Computed values

We ran r2SCAN+rVV10 on neutral V_{Fe} in FeCo3 [P4/nmm] (supercell size: 32 atoms, chemical potential limit: Fe-rich) and found that its formation energy is 2.62 eV.

We ran r2SCAN meta-GGA on neutral Hg_{Zn} (site 4 of 4) in Hg2Zn4STe5 [Cm] (36-atom cell, μ_i = μ_i(pure element)) and found that its formation energy is 0.91 eV.

We ran DFT (PBEsol) on neutral V_{Au} in La2Pt3AuAl4 [P-4m2] (40-atom cell, μ_i = μ_i(pure element)) and found that its formation energy is 1.27 eV.

When neutral V_{Zn} in ScZnIn2 [Cmcm] (32-atom cell, μ_i = μ_i(pure element)) is calculated with r2SCAN meta-GGA, the formation energy is 0.64 eV.

We ran r2SCAN meta-GGA on a neutral P-on-Ga antisite (site 2 of 5) in In3Ga5P8 [Cm] (48-atom cell, from the pure elements) and found that its formation energy is 3.01 eV.

When neutral v_{Nb} in NbVFe2 [P4/mmm] (32-atom cell, μ_i = μ_i(pure element)) is calculated with SevenNet-l3i5 (machine-learned potential) (remark: doubtful: it relaxed to a cell whose proportions differ from the given one's by over 8%), the formation energy is 1.95 eV.

We ran SevenNet-0 (machine-learned potential) on neutral V_{O} (site 4 of 4) in GdBiO3 [Cm] (30-atom cell, μ_i = μ_i(pure element)) and found that its formation energy is 4.10 eV.

We ran DFT-LDA on neutral S_{Mo} (next to 5 S and 1 Se) in Mo5S6Se4 [Cm] (30-atom cell, μ_i = μ_i(pure element)) (remark: doubtful: it includes the strain energy of another functional's geometry) and found that its formation energy is 5.28 eV.

We ran DFT-LDA on a neutral Ga vacancy (site 3 of 3) in Ga2Al2PAs3 [Cm] (32-atom cell, from the pure elements) (remark: doubtful: it includes the strain energy of another functional's geometry) and found that its formation energy is 3.97 eV.

When neutral Fe_{P} (site 1 of 4) in Fe3CoP4 [Pm] (32-atom cell, μ_i = μ_i(pure element)) is calculated with r2SCAN meta-GGA (remark: doubtful: it includes the strain energy of another functional's geometry), the formation energy is 2.43 eV.

We ran r2SCAN+D4 on a neutral O vacancy in BaCuO2 [P4/mmm] (32-atom cell, from the pure elements) and found that its formation energy is 2.27 eV.

We ran DFT-LDA on neutral V_{Pt} (next to 8 Pt, 2 W and 2 Zn) in WPt6Zn [P4/mmm] (32-atom cell, μ_i = μ_i(pure element)) (remark: doubtful: it includes the strain energy of another functional's geometry) and found that its formation energy is 2.42 eV.

We ran r2SCAN+SOC on a neutral Sb vacancy (next to 2 Al and 4 In) in In3AlSb4 [P-1] (32-atom cell, from the pure elements) (remark: doubtful: it includes the strain energy of another functional's geometry) and found that its formation energy is 0.44 eV.

We ran r2SCAN meta-GGA on a neutral Ni-on-Fe antisite (next to 4 B, 8 Co, 2 Fe and 1 Ni) in Fe3Co4NiB4 [Cmm2] (36-atom cell, from the pure elements) and found that its formation energy is -0.03 eV.

We ran rVV10 on neutral V_{S} (site 3 of 4) in Sn4S4Se3Te [Pm] (24-atom cell, μ_i = μ_i(pure element)) and found that its formation energy is 1.14 eV.

We ran mBEEF on neutral V_{Ge} in Mg2Cu3Ge [R-3m] (24-atom cell, μ_i = μ_i(pure element)) (remark: doubtful: it includes the strain energy of another functional's geometry) and found that its formation energy is 1.61 eV.